Simulation summary

Task: estimate the vdW-DF3-opt2 result for hexagonal Cd$_4$SO$_3$ (P6$_3$mc) (remark: doubtful: it includes the strain energy of another functional's geometry).
Answer: mixing enthalpy with respect to P63mc CdS and P63mc CdO 23.50 meV per atom